We ran r2SCAN on the recoil ejection of Ga from the surface of bare GaN(10-10) (kick along the outward normal to the Ga atom, which has 3 Ga-N bonds to the surface and lies 0.26 Å below the highest atom, 0.99 nm² cell at 0 K) and found that its mean gallium-nitrogen bond length to the surface before the kick is 1.87 Å, its QTAIM charge of the kicked Ga atom prior to the kick is 1.49 e and its avg. Bader charge (bonded N neighbors, pre-kick) is -1.55 e.